First-principles data

Q: What does DFT (PBE) give for the (0 0 1) surface of monoclinic HgSb4 (P2_1/c) (slab thickness = 9.5 Å)?
A: The surface formation energy is 0.3 J/m^2.